Relaxed structures from a DFT study of these cases:
- the etch step (*Ge)3GeF + Cl2(g) → (*Ge)2GeClF + *GeCl (Cl2 breaking the Ge-Ge back bond) on Ge(111), with one F on each top Ge atom
- the etch step Cl2(g) → Cl (near the surface, with no covalent bond to it) + Cl (on a further Ge), with the surface's Ge-Ge parted (the first reaction of Cl2 near the Ge-Ge back bond of (*Ge)3GeF) on Ge(111), with one F on each top Ge atom

They can include metastable forms and reference structures, such as a clean host or a free molecule. Learned potentials proposed many of the starting structures, and made any amorphous part.

A slab (F9Ge54H9), relaxed in r2SCAN+rVV10 with the first 27 atoms held:
72
Lattice="11.9997 0 0 -5.9999 10.3921 0 0 0 25" pbc="T T F"
H 0 0 6
H 4 0 6
H 8 0 6
H -2 3.464 6
H 2 3.464 6
H 6 3.464 6
H -4 6.928 6
H 0 6.928 6
H 4 6.928 6
Ge 0 0 7.541
Ge 4 0 7.541
Ge 8 0 7.541
Ge -2 3.464 7.541
Ge 2 3.464 7.541
Ge 6 3.464 7.541
Ge -4 6.928 7.541
Ge 0 6.928 7.541
Ge 4 6.928 7.541
Ge 0 2.309 8.358
Ge 4 2.309 8.358
Ge 8 2.309 8.358
Ge -2 5.773 8.358
Ge 2 5.773 8.358
Ge 6 5.773 8.358
Ge -4 9.237 8.358
Ge 0 9.237 8.358
Ge 4 9.237 8.358
Ge 0.003 2.307 10.792
Ge 4.003 2.308 10.795
Ge 8.002 2.308 10.793
Ge -1.997 5.77 10.794
Ge 2.004 5.772 10.793
Ge 6.005 5.77 10.793
Ge -3.999 9.235 10.793
Ge 0.004 9.235 10.793
Ge 4.002 9.235 10.793
Ge 2.004 1.151 11.615
Ge 6.006 1.152 11.613
Ge 10.004 1.153 11.612
Ge 0.006 4.616 11.614
Ge 4.006 4.617 11.613
Ge 8.005 4.616 11.615
Ge -1.996 8.08 11.613
Ge 2.005 8.079 11.617
Ge 6.003 8.078 11.615
Ge 2.007 1.153 14.063
Ge 6.001 1.153 14.061
Ge 10.004 1.152 14.059
Ge 0.005 4.615 14.062
Ge 4.005 4.619 14.064
Ge 8.006 4.614 14.063
Ge -1.994 8.079 14.06
Ge 2.006 8.082 14.066
Ge 6.007 8.079 14.064
Ge 8.004 0 14.804
Ge -1.992 3.459 14.808
Ge 2.006 3.462 14.806
Ge 6.006 3.46 14.806
Ge -3.992 6.923 14.806
Ge 0.007 6.923 14.803
Ge 4.008 6.926 14.811
Ge -5.993 10.388 14.802
Ge -1.994 10.388 14.809
F -1.987 3.451 16.542
F 2.007 3.461 16.541
F 6.014 3.46 16.541
F -3.985 6.923 16.541
F 0.009 6.92 16.536
F 4.014 6.92 16.546
F -5.99 10.386 16.536
F -1.988 10.384 16.544
F 2 10.391 16.538

A slab (Cl2F9Ge54H9), relaxed in r2SCAN+rVV10 with the first 27 atoms held:
74
Lattice="11.9997 0 0 -5.9999 10.3921 0 0 0 25" pbc="T T F"
H 0 0 6
H 4 0 6
H 8 0 6
H -2 3.464 6
H 2 3.464 6
H 6 3.464 6
H -4 6.928 6
H 0 6.928 6
H 4 6.928 6
Ge 0 0 7.541
Ge 4 0 7.541
Ge 8 0 7.541
Ge -2 3.464 7.541
Ge 2 3.464 7.541
Ge 6 3.464 7.541
Ge -4 6.928 7.541
Ge 0 6.928 7.541
Ge 4 6.928 7.541
Ge 0 2.309 8.358
Ge 4 2.309 8.358
Ge 8 2.309 8.358
Ge -2 5.773 8.358
Ge 2 5.773 8.358
Ge 6 5.773 8.358
Ge -4 9.237 8.358
Ge 0 9.237 8.358
Ge 4 9.237 8.358
Ge -0.006 2.304 10.799
Ge 8.006 2.306 10.799
Ge 3.999 2.453 10.789
Ge 2.135 5.696 10.801
Ge 5.871 5.7 10.801
Ge -1.996 5.76 10.789
Ge -3.997 9.235 10.788
Ge 0.005 9.236 10.789
Ge 4.002 9.26 10.802
Ge 2.044 1.178 11.53
Ge 5.959 1.179 11.53
Ge 0.051 4.638 11.545
Ge 7.958 4.64 11.545
Ge 2.014 8.035 11.537
Ge 5.995 8.037 11.539
Ge -1.994 8.07 11.597
Ge 10.001 1.164 11.677
Ge 4.006 4.606 12.063
Ge 2.042 1.166 13.956
Ge 5.967 1.168 13.957
Ge 0.011 4.647 13.982
Ge 8.001 4.648 13.982
Ge 1.905 8.12 13.971
Ge 6.108 8.118 13.973
Ge -1.993 8.083 14.055
Ge 10.004 1.158 14.164
Ge 0.076 0.029 14.808
Ge 4.006 0.003 14.772
Ge 7.933 0.029 14.805
Ge -1.993 3.506 14.816
Ge -3.979 6.914 14.813
Ge -0.005 6.915 14.813
Ge 1.786 3.339 15.016
Ge 6.231 3.338 15.017
Ge 4.005 7.605 15.063
Ge 4.009 3.895 15.939
F 4.007 8.872 16.276
F 0.962 2.903 16.5
F 7.062 2.898 16.496
F -1.988 3.699 16.537
F 0.114 6.881 16.546
F 7.907 6.879 16.547
F -5.656 10.334 16.517
F 1.666 10.327 16.515
F -1.992 10.391 16.509
Cl 4.003 6.072 16.798
Cl 4.011 2.923 17.832

A slab (F9Ge54H9), relaxed in r2SCAN+rVV10 with the first 27 atoms held:
72
Lattice="11.9997 0 0 -5.9999 10.3921 0 0 0 27.5" pbc="T T F"
H 0 0 6
H 4 0 6
H 8 0 6
H -2 3.464 6
H 2 3.464 6
H 6 3.464 6
H -4 6.928 6
H 0 6.928 6
H 4 6.928 6
Ge 0 0 7.541
Ge 4 0 7.541
Ge 8 0 7.541
Ge -2 3.464 7.541
Ge 2 3.464 7.541
Ge 6 3.464 7.541
Ge -4 6.928 7.541
Ge 0 6.928 7.541
Ge 4 6.928 7.541
Ge 0 2.309 8.358
Ge 4 2.309 8.358
Ge 8 2.309 8.358
Ge -2 5.773 8.358
Ge 2 5.773 8.358
Ge 6 5.773 8.358
Ge -4 9.237 8.358
Ge 0 9.237 8.358
Ge 4 9.237 8.358
Ge 0.003 2.307 10.792
Ge 4.003 2.308 10.795
Ge 8.002 2.308 10.793
Ge -1.997 5.77 10.794
Ge 2.004 5.772 10.793
Ge 6.005 5.77 10.793
Ge -3.999 9.235 10.793
Ge 0.004 9.235 10.793
Ge 4.002 9.235 10.793
Ge 2.004 1.151 11.615
Ge 6.006 1.152 11.613
Ge 10.004 1.153 11.612
Ge 0.006 4.616 11.614
Ge 4.006 4.617 11.613
Ge 8.005 4.616 11.615
Ge -1.996 8.08 11.613
Ge 2.005 8.079 11.617
Ge 6.003 8.078 11.615
Ge 2.007 1.153 14.063
Ge 6.001 1.153 14.06
Ge 10.004 1.152 14.059
Ge 0.005 4.615 14.062
Ge 4.005 4.619 14.064
Ge 8.006 4.614 14.063
Ge -1.994 8.079 14.06
Ge 2.006 8.082 14.066
Ge 6.007 8.079 14.064
Ge 8.004 0 14.804
Ge -1.992 3.459 14.808
Ge 2.006 3.461 14.806
Ge 6.006 3.46 14.806
Ge -3.992 6.923 14.806
Ge 0.007 6.923 14.802
Ge 4.008 6.926 14.811
Ge -5.993 10.388 14.801
Ge -1.994 10.388 14.809
F -1.987 3.451 16.542
F 2.007 3.461 16.54
F 6.014 3.46 16.541
F -3.985 6.923 16.54
F 0.009 6.92 16.536
F 4.014 6.92 16.546
F -5.99 10.386 16.536
F -1.988 10.384 16.544
F 2 10.391 16.538

A slab (Cl2F9Ge54H9), relaxed in r2SCAN+rVV10 with the first 27 atoms held:
74
Lattice="11.9997 0 0 -5.9999 10.3921 0 0 0 27.5" pbc="T T F"
H 0 0 6
H 4 0 6
H 8 0 6
H -2 3.464 6
H 2 3.464 6
H 6 3.464 6
H -4 6.928 6
H 0 6.928 6
H 4 6.928 6
Ge 0 0 7.541
Ge 4 0 7.541
Ge 8 0 7.541
Ge -2 3.464 7.541
Ge 2 3.464 7.541
Ge 6 3.464 7.541
Ge -4 6.928 7.541
Ge 0 6.928 7.541
Ge 4 6.928 7.541
Ge 0 2.309 8.358
Ge 4 2.309 8.358
Ge 8 2.309 8.358
Ge -2 5.773 8.358
Ge 2 5.773 8.358
Ge 6 5.773 8.358
Ge -4 9.237 8.358
Ge 0 9.237 8.358
Ge 4 9.237 8.358
Ge -0.001 2.31 10.791
Ge 4.007 2.333 10.803
Ge 8.005 2.306 10.794
Ge -1.998 5.767 10.792
Ge 2.012 5.766 10.809
Ge 5.984 5.756 10.802
Ge -3.985 9.229 10.767
Ge 0.007 9.239 10.792
Ge 3.999 9.238 10.791
Ge 2.01 1.142 11.556
Ge 6.002 1.157 11.61
Ge 10.005 1.151 11.621
Ge 0.005 4.619 11.622
Ge 7.999 4.615 11.61
Ge -1.992 8.078 11.599
Ge 2.003 8.078 11.622
Ge 6.017 8.081 11.556
Ge 3.994 4.623 11.727
Ge 2.009 1.129 13.975
Ge -2.001 8.083 14.041
Ge 6.027 8.087 13.976
Ge 10.014 1.146 14.074
Ge 6.006 1.154 14.057
Ge -0.002 4.616 14.075
Ge 8.003 4.613 14.057
Ge 2.001 8.085 14.076
Ge 3.985 4.628 14.244
Ge 4 0.001 14.779
Ge 8.005 0.003 14.813
Ge 1.953 3.387 14.815
Ge 6.027 3.448 14.848
Ge 10 3.458 14.813
Ge -4 6.927 14.779
Ge -0.009 6.933 14.799
Ge 4.044 7.007 14.818
Ge -5.971 10.376 14.777
F 3.977 0.015 16.514
F 7.988 0.006 16.549
F 1.713 2.981 16.489
F 9.99 3.472 16.548
F 7.976 6.94 16.514
F -0.111 6.992 16.544
F 4.276 7.425 16.491
F -5.919 10.347 16.508
F 6.162 3.37 16.584
Cl 2.089 5.726 17.549
Cl 3.81 4.734 17.773

A slab (Cl2F9Ge54H9), relaxed in r2SCAN+rVV10 with the first 27 atoms held:
74
Lattice="11.9997 0 0 -5.9999 10.3921 0 0 0 27.5" pbc="T T F"
H 0 0 6
H 4 0 6
H 8 0 6
H -2 3.464 6
H 2 3.464 6
H 6 3.464 6
H -4 6.928 6
H 0 6.928 6
H 4 6.928 6
Ge 0 0 7.541
Ge 4 0 7.541
Ge 8 0 7.541
Ge -2 3.464 7.541
Ge 2 3.464 7.541
Ge 6 3.464 7.541
Ge -4 6.928 7.541
Ge 0 6.928 7.541
Ge 4 6.928 7.541
Ge 0 2.309 8.358
Ge 4 2.309 8.358
Ge 8 2.309 8.358
Ge -2 5.773 8.358
Ge 2 5.773 8.358
Ge 6 5.773 8.358
Ge -4 9.237 8.358
Ge 0 9.237 8.358
Ge 4 9.237 8.358
Ge -0.001 2.333 10.802
Ge 4.005 2.309 10.791
Ge 8 2.306 10.794
Ge -1.978 5.756 10.802
Ge 1.995 5.767 10.809
Ge 6.003 5.765 10.793
Ge -4.008 9.229 10.768
Ge 0.006 9.237 10.791
Ge 3.999 9.239 10.792
Ge 1.998 1.142 11.558
Ge 6.003 1.151 11.621
Ge 10.007 1.158 11.609
Ge 4.003 4.617 11.625
Ge 8.01 4.615 11.61
Ge -2.007 8.08 11.559
Ge 2.007 8.079 11.623
Ge 6.001 8.078 11.596
Ge 0.016 4.623 11.722
Ge 2.002 1.128 13.979
Ge -2.019 8.089 13.98
Ge 6.008 8.081 14.037
Ge 5.999 1.145 14.072
Ge 10.007 1.157 14.056
Ge 4.014 4.611 14.081
Ge 8.011 4.613 14.057
Ge 2.007 8.086 14.077
Ge 0.031 4.63 14.238
Ge 8.011 0.005 14.812
Ge 2.06 3.384 14.822
Ge 6.018 3.455 14.813
Ge 9.993 3.451 14.847
Ge -3.99 6.927 14.777
Ge 4.02 6.931 14.798
Ge -0.033 7.008 14.82
Ge -5.987 10.389 14.777
Ge -2.013 10.377 14.778
F 0.042 0.007 16.512
F 8.035 0.013 16.547
F 2.305 2.981 16.497
F 6.04 3.465 16.548
F -3.963 6.943 16.512
F 4.133 6.993 16.542
F -0.248 7.419 16.496
F -2.061 10.346 16.509
F 9.87 3.374 16.583
Cl 1.944 5.728 17.556
Cl 0.225 4.74 17.806

A slab (Cl2F9Ge54H9), relaxed in r2SCAN+rVV10 with the first 27 atoms held:
74
Lattice="11.9997 0 0 -5.9999 10.3921 0 0 0 25" pbc="T T F"
H 0 0 6
H 4 0 6
H 8 0 6
H -2 3.464 6
H 2 3.464 6
H 6 3.464 6
H -4 6.928 6
H 0 6.928 6
H 4 6.928 6
Ge 0 0 7.541
Ge 4 0 7.541
Ge 8 0 7.541
Ge -2 3.464 7.541
Ge 2 3.464 7.541
Ge 6 3.464 7.541
Ge -4 6.928 7.541
Ge 0 6.928 7.541
Ge 4 6.928 7.541
Ge 0 2.309 8.358
Ge 4 2.309 8.358
Ge 8 2.309 8.358
Ge -2 5.773 8.358
Ge 2 5.773 8.358
Ge 6 5.773 8.358
Ge -4 9.237 8.358
Ge 0 9.237 8.358
Ge 4 9.237 8.358
Ge -0.002 2.307 10.777
Ge 4.001 2.347 10.782
Ge 8.003 2.315 10.783
Ge -2.001 5.766 10.792
Ge 1.973 5.816 10.804
Ge 6.001 5.79 10.804
Ge -3.996 9.194 10.789
Ge 0.024 9.223 10.811
Ge 4.002 9.246 10.811
Ge 2.016 1.129 11.494
Ge 5.99 1.163 11.551
Ge 10.003 1.169 11.614
Ge 0 4.61 11.605
Ge 7.995 4.618 11.617
Ge 3.974 4.685 11.629
Ge -1.977 8.067 11.626
Ge 2.04 8.093 11.732
Ge 5.981 8.076 11.678
Ge 1.998 0.926 13.874
Ge 5.997 1.13 13.96
Ge 0.035 4.581 14.045
Ge 10.011 1.162 14.054
Ge 3.924 4.217 14.065
Ge 8.018 4.618 14.066
Ge -1.923 8.02 14.076
Ge 6.016 8.01 14.153
Ge 2.073 8.115 14.242
Ge 1.868 3.131 14.696
Ge -1.966 10.349 14.75
Ge 7.97 0.073 14.809
Ge 6.065 3.384 14.792
Ge -1.978 3.463 14.796
Ge 6.016 10.354 14.758
Ge -3.942 6.911 14.852
Ge 0.089 6.872 14.853
Ge 4.124 7.794 15.681
Cl 3.465 5.431 15.927
F 3.917 9.557 16.104
F 0.369 0.178 16.444
F 1.842 3.029 16.429
F 3.984 0.055 16.478
F 7.624 0.353 16.49
F 6.027 3.38 16.523
F -1.975 3.481 16.529
F 0.017 6.814 16.587
F -3.867 6.864 16.583
Cl 4.916 7.481 17.659
